BiGa₂AsO₈ [Cmmm, orthorhombic] by BEEF-vdW (remark: doubtful: the gap is so narrow that the bands may be crossed or inverted) -> calculated band gap 0.09 eV
titanium vanadium silicide (Ti₂VSi₂) [P4/mbm, tetragonal], ε_[110] = -0.5%, uniaxial by BEEF-vdW -> volume 14.5 Å³/atom
GaSb [R-3m] by r2SCAN -> volume 29.1 Å³/atom
RbK3Ag4Se4 [I4mm] by PBEsol (remark: doubtful) -> hole mass (harmonic mean over directions) 0.278 m_e